DFT results

DFT-LDA run on Ag4BC (P4/mmm) (remark: doubtful: it includes the strain energy of another functional's geometry) finished: mixing enthalpy with respect to Fm-3m Ag2B and Fm-3m Ag2C = -4.510 meV/atom